DFT results

At the GGA-PBEsol level, BaSn2S3 in I4/mmm shows an optical extinction coefficient at a wavelength of 193 nm of 1.833.

According to GGA-PBEsol, LiMg2NS in P4/mmm has an optical extinction coefficient at a wavelength of 193 nm of 2.046.